DFT results

r2SCAN run on intermetallic Ba4SrIn (P4/mmm) finished: log moment slope with log volume = -0.15, hydrostatic bulk modulus = 11.9 GPa
r²SCAN shifted to the HSE06 gap run on Ba3P3O10Br (P212121) finished: onset of direct absorption at 1 per μm = 6.92 eV, calculated onset above band gap = 0.18 eV, onset of direct absorption at 10 per μm = 7.55 eV, direct absorption at 589 nm = 0.00 per μm, efficiency of an ideal solar cell 0.5 μm thick by direct absorption = 0.0 %
r2SCAN run on Ca2Fe2P2N (C2/m) finished: mean Bader charge (Ca) = 1.45 e, mean Bader charge (Fe) = 0.70 e, mean Bader charge (P) = -1.35 e, mean Bader charge (N) = -1.60 e
r2SCAN run on PbInIO6 (P312) finished: mean electron mass = 0.55 m_e
r²SCAN+rVV10 run on SbTe5 (P2/m) finished: width of hyperbolic range = 0.35 eV, mean interband ε2 from 800 to 2500 nm = 66
r²SCAN+rVV10 shifted to the HSE06 gap run on InSb3Te6 (P21/m) finished: refractive index at 589 nm (at 12° from a) = 5.09, refractive index at 589 nm (at 39° from c) = 4.76, refractive index at 589 nm (along b) = 5.54
r2SCAN run on KNaAgPS4 (I-4) finished: electron mass (in the ab plane) = 1.6 m_e, electron mass (along c) = 0.77 m_e
r²SCAN + spin-orbit coupling run on KBS4O14 (Cc) finished: valence spin splitting = 0.00 meV, conduction spin splitting = 0.00 meV
r²SCAN+rVV10 run on RbLa2Br7 (Cmmm) finished: mean electron mass = 50.00 m_e
r2SCAN run on Ti2GeN (P63/mmc) finished: mean Bader charge (Ti) = 1.49 e, mean Bader charge (Ge) = -1.08 e, mean Bader charge (N) = -1.90 e
r²SCAN+rVV10 run on K4HBrCl2 (P2/m) finished: field gradient Vzz (H) = -0.008 ×10²¹ V/m², field gradient's asymmetry (H) = 0.36, quadrupole coupling size (H) = 0.0005 MHz, highest NQR line (H) = 0.0004 MHz, field gradient Vzz (Br) = 1.49 ×10²¹ V/m², field gradient's asymmetry (Br) = 0.10
r2SCAN run on palladium indium germanide (Pd5InGe) (P4/mmm) finished: resistivity times mean free path along worst axis = 15.7 ×10⁻¹⁶ Ω m²